Simulation summary

r²SCAN predicts that N2SiSr in No. 14 has a modulus of elasticity in shear of 39 GPa and a modulus of elasticity in tension of 104 GPa.

r²SCAN gives Cu4MnS4 in No. 121 a modulus of elasticity in shear of 33 GPa and a modulus of elasticity in tension of 88 GPa.

r²SCAN+U gives BaF4OV in No. 43 a modulus of elasticity in shear of 25 GPa and a modulus of elasticity in tension of 64 GPa.

r²SCAN gives Mg4RbSn3 in No. 123 a modulus of elasticity in shear of 25 GPa and a modulus of elasticity in tension of 62 GPa.

r²SCAN+U+rVV10 predicts that As2O10Zn5 in No. 2 has a modulus of elasticity in shear of 38.4 GPa and a modulus of elasticity in tension of 105 GPa.

r²SCAN gives alpha-O3Sb2 a modulus of elasticity in shear of 14 GPa and a modulus of elasticity in tension of 33 GPa.

r²SCAN gives PtTi3 in No. 223 (NM calculation) a modulus of elasticity in shear of 57.6 GPa and a modulus of elasticity in tension of 155 GPa.

r²SCAN+rVV10 predicts that AgGaS4Zn2 in No. 82 has a modulus of elasticity in shear of 27 GPa and a modulus of elasticity in tension of 73 GPa.